Sn on As's site in zinc-blende GaAs (F-43m) (charge 0, spin 1/2, about C1 symmetry, nucleus: As with 4 Ga at 2.45 to 2.47 Å, 3.99 Å from the atom with the most spin) was studied in PBEsol on HSE06 geometries (remark: probably depends on the cell's size; sensitive to the k-mesh; rough, as it's sensitive to the k-mesh), where its quadrupole coupling eQVzz/h of ⁷⁵As equals -5.75 MHz.